{"formula": "Cs3Ti12Al2Sb6", "sg": "C2/m", "xc": "r²SCAN+rVV10", "average volume per atom [Å3/atom]": 24.4}
{"formula": "Ti9O2N8", "sg": "P-1", "case": "(001) surface", "xc": "r2SCAN", "E_vac − E_F [eV]": 3.16}